Computed values

[HSE06] AlSbO3 (space group R-3): electronic contribution to the dielectric constant = 3.54, refractive index = 1.88, refractive index anisotropy (Δn) = 0.077, sub-bandgap reflectance = 0.094, optical polarizability = 7.61 Å³ per formula unit
[r²SCAN+rVV10] orthorhombic Ba3AlSb3 (barium aluminum antimonide) (space group Cmce, #64), 600 K: 50% quantile of the κ_L-weighted phonon frequency distribution = 27 cm^-1, 90% quantile of the κ_L-weighted phonon frequency distribution = 69 cm^-1
[r2SCAN] orthorhombic RbY(SeO3)2 (space group Pnma, #62): Rb-projected mean phonon frequency = 88 cm^-1, Y-projected mean phonon frequency = 183 cm^-1, Se-projected mean phonon frequency = 252 cm^-1, O-projected mean phonon frequency = 410 cm^-1
[r²SCAN+U] orthorhombic LiVPO4 (space group Cmcm, #63): phonon cutoff frequency = 1164 cm^-1, highest zone-center longitudinal optical phonon frequency = 1163 cm^-1, mean phonon frequency = 480 cm^-1, equivalent Debye temperature for the first phonon frequency moment = 922 K, largest phonon band gap = 264 cm^-1, zero-point vibrational energy (ZPVE) = 89.3 meV atom⁻¹
[r²SCAN + spin-orbit coupling] monoclinic InAl3N4 (indium aluminum nitride) (space group Cm, #8), electron carriers: thermoelectric power (TEP) at 600 K with doping of 1e+18 per cubic centimetre = -411 μV K⁻¹, thermoelectric power (TEP) at 600 K with doping of 1e+19 per cubic centimetre = -220 μV K⁻¹, thermoelectric power (TEP) at 600 K with doping of 1e+20 per cubic centimetre = -75 μV K⁻¹
[r2SCAN] alpha-BaCaAlF7: r.m.s. amplitude of vibration of aluminum parallel to the a axis at 298 K = 0.082 Å, Al rms displacement from equilibrium along b, ⟨u_b²⟩^(1/2), at 298 K = 0.083 Å, Al c-axis RMS displacement at 298 K = 0.077 Å, r.m.s. amplitude of vibration of fluorine parallel to the a axis at 298 K = 0.111 Å, F rms displacement from equilibrium along b, ⟨u_b²⟩^(1/2), at 298 K = 0.113 Å, F c-axis RMS displacement at 298 K = 0.110 Å
[r2SCAN] Hg2Ge2AsP3 (space group C2), at 600 K: median MFP of heat-carrying phonons = 17 nm, median v_g of heat-carrying phonons = 1.9 km s⁻¹, median τ of heat-carrying phonons = 11 ps
[r2SCAN] Na2PtSe2 (space group Cmc21): largest linear electro-optic coefficient = 3.55 pm/V, largest EO figure of merit n³r = 72.7 pm/V, maximum electro-optic figure of merit n³r/ε (ε along the field) = 4.63 pm/V
[r2SCAN] tetragonal Ti2Pt2GaSb (titanium platinum gallium antimonide) (space group I-42d, #122), 300 K: ω at 50% κ_ph accumulation (100 nm grains) = 69 cm^-1, ω at 90% κ_ph accumulation (100 nm grains) = 130 cm^-1
[r2SCAN] BaCr4S7 (space group P21/c): Ba root mean square displacement (1D RMSD) at 0 K = 0.046 Å, Cr root mean square displacement (1D RMSD) at 0 K = 0.042 Å, S root mean square displacement (1D RMSD) at 0 K = 0.050 Å
[r²SCAN+rVV10] B2S3 (space group P21/c): calculated energy band gap = 2.26 eV [observed: B2S3 (phase not stated): band gap 3.7 eV]
[r²SCAN+U and HSE06] monoclinic FeGaSbO6 (space group C2/c, #15): highest infrared-active longitudinal optical mode frequency = 738 cm^-1
[r2SCAN] cubic Ag2As2O7 (space group Fd-3m, #227): average on-site force constant of Ag = 174 N/m, average on-site force constant of As = 428 N/m, average on-site force constant of O = 213 N/m
[r²SCAN and r²SCAN+rVV10] δ-ZnCl2: n_a = 1.732, refractive index for light polarized along the b axis = 1.714, refractive index n_c (E ∥ c) = 1.735 [observed: ZnCl2 (phase not stated): refractive index 1.713 (at 589 nm, along c, hexagonal crystals); ZnCl2 (α, I-42d): refractive index 1.687 (at 589 nm, in the basal plane)]
[r2SCAN] monoclinic Sr2(O2)F2 (space group C2/m, #12): calculated smallest direct band-gap energy E_g,dir = 3.76 eV
[r²SCAN+rVV10 and r²SCAN] ε-InSe: max. longitudinal piezo coefficient e = 0.00 C/m2, effective d_33 along the optimum direction = 0.1 pC/N, maximum shear piezoelectric charge constant = 0.2 pC/N, absolute value of the hydrostatic piezoelectric charge coefficient = 0.0 pC/N, effective g_33 along the optimum direction = 1.0 mV m/N, largest electromechanical coupling k_t² = 0.0 %
[r2SCAN] Pt2Mo-type VNi2: electrical resistivity along the a axis at 300 K = 9.2 micro-ohm cm, ρ_b(300 K) = 13 micro-ohm cm, c-axis resistivity at 300 K = 41 micro-ohm cm
[r²SCAN+U and HSE06] monoclinic Ag2MnF6 (silver manganese fluoride) (space group C2/m, #12) (remark: has imaginary modes): static dielectric constant ε_0 = 6.5
[r²SCAN+U] trigonal CoInTeO6 (space group P312, #149): c_v at 298 K = 0.397 J/(g K)
[r2SCAN] L21 Cu2ZrIn: intrinsic resistivity at 300 K = 15.0 micro-ohm cm
[r2SCAN] cubic MgZnCo4S8 (magnesium zinc cobalt sulfide) (space group F-43m, #216): electronic contribution to the dielectric constant = 11.3, phonon contribution to the static permittivity = 1.06, refractive index = 3.37, refractive index anisotropy (Δn) = 0.000, sub-bandgap reflectance = 0.294, optical polarizability = 41.9 Å³ per formula unit
[r2SCAN] Ag2BeSiS4 (space group I-4): wavenumber of the most intense Raman band = 399 cm^-1, % of total integrated Raman intensity in the dominant peak = 37, Raman efficiency dS/dΩ of the most intense line = 690 ×10⁻⁹ per cm per sr, total Raman scattering efficiency = 1900 ×10⁻⁹ per cm per sr, average high-frequency dielectric constant ε_∞ = 5.86
[r²SCAN + spin-orbit coupling] rhombohedral MgCdO2 (magnesium cadmium oxide) (space group R-3m, #166), holes: thermoelectric power (TEP) at 600 K with doping of 1e+18 per cubic centimetre = 857 μV K⁻¹, thermoelectric power (TEP) at 600 K with doping of 1e+19 per cubic centimetre = 659 μV K⁻¹, thermoelectric power (TEP) at 600 K with doping of 1e+20 per cubic centimetre = 460 μV K⁻¹, thermoelectric power (TEP) at 600 K with doping of 1e+21 per cubic centimetre = 263 μV K⁻¹
[r2SCAN] tetragonal Sr2CuCrO3S (space group P4/nmm, #129): phonon cutoff frequency = 717 cm^-1, highest zone-center longitudinal optical phonon frequency = 695 cm^-1, mean phonon frequency = 261 cm^-1, equivalent Debye temperature for the first phonon frequency moment = 500 K, largest phonon band gap = 40 cm^-1, zero-point vibrational energy (ZPVE) = 48.5 meV atom⁻¹